Crystal & Symmetry & System & Method & Remark & Formation energy per atom [eV/atom] \\
\hline
PtCaP6 & C2/m & - & DFT-r2SCAN & - & -0.50 \\
TiCuBaH6 & F-43m & - & PET-OMat-S (machine-learned potential) & - & -0.04 \\
Ag2PdY3 & P4/mmm & - & DFT-r2SCAN & - & -0.53 \\
GaInAg2SeTe3 & Cm & Cm order with 50% unlike pairs & MACE-MPA-0 (machine-learned potential) & - & -0.32 \\
WMoTi2Pt2S12 & C2 & - & r2SCAN+rVV10 & doubtful: it includes the strain energy of another functional's geometry & -0.83 \\
Rh6Pt & C2/m & - & optB88-vdW & doubtful: it includes the strain energy of another functional's geometry & 0.00 \\
MoTa2O8 & Cmmm & - & DFT-r2SCAN & - & -2.70 \\
Al6Ba5 & P-6m2 & - & TPSS & doubtful: it includes the strain energy of another functional's geometry & -0.21 \\
AsSe2 & R-3m & - & RPA@r2SCAN & - & 0.02 \\
RuV2 & I4/mmm & - & DFT (LDA) & - & -0.31 \\
Au2Ba & P6/mmm & - & OFR2 & - & -0.76 \\
Cd2Pb2S3Se & Pmm2 & - & DFT-PBEsol & - & -0.41 \\
TiGeO4 & I-4m2 & - & DFT (LDA) & doubtful: it includes the strain energy of another functional's geometry & -2.64 \\
Pb3MgSe2Te2 & Cmm2 & - & DFT (LDA) & doubtful: it includes the strain energy of another functional's geometry & -0.56 \\
Li3LaAs2 & P-3m1 & - & r2SCAN+SOC & - & -1.19 \\
Cr6V7 & R-3m & - & DFT-PBEsol & - & 0.03 \\